## diamond cubic Si (space group Fd-3m), vanadium (V, which isn't a vacancy) on Si's site, charge 0, spin 1/2, about D2d symmetry, nucleus: Si with 3 Si at 2.35 Å and 1 V at 2.45 Å, 2.45 Å from the atom with the most spin, mean of 4 alike
DD-PBE0 on HSE06 geometries results
remark: the ground state is unsure; sensitive to the k-mesh; the isotropic part lacks core polarization
Fermi-contact hyperfine coupling a for silicon-29: 56.1 MHz
anisotropic ²⁹Si hyperfine constant b (A∥ = a + 2b): 6.02 MHz

## 3C-carborundum, N(C)–Va(Si) pair, 3C polytype, charge 0, spin 3/2, about C3v symmetry, nucleus: Si with 4 C at 1.84 to 1.90 Å, 1.84 Å from the atom with the most spin, mean of 3 alike
PBEsol on HSE06 geometries results
remark: a state with opposed spins is lower; not HSE06's ground state; the isotropic part lacks core polarization
Fermi-contact hyperfine coupling a for silicon-29: 8.42 MHz
anisotropic ²⁹Si hyperfine constant b (A∥ = a + 2b): 0.06 MHz

## beta-trisilicon tetranitride (space group No. 176), Oᵢ, charge +1, spin 1/2, about C1 symmetry, nucleus: Si with 4 N at 1.69 to 1.80 Å, 1.8 Å from the atom with the most spin, the lower in isotropic coupling's size of 2 such
PBEsol on HSE06 geometries results
remark: the isotropic part lacks core polarization
Fermi-contact hyperfine coupling a for silicon-29: 10.3 MHz
anisotropic ²⁹Si hyperfine constant b (A∥ = a + 2b): -0.70 MHz

## quartz (silicon dioxide) (space group No. 154), As(Si)–Oᵢ pair, charge 0, spin 1/2, about C1 symmetry, nucleus: Si with 4 O at 1.61 to 1.62 Å, 2.98 Å from the atom with the most spin
PBEsol on HSE06 geometries results
remark: the isotropic part lacks core polarization
Fermi-contact hyperfine coupling a for silicon-29: 6.63 MHz
anisotropic ²⁹Si hyperfine constant b (A∥ = a + 2b): -0.65 MHz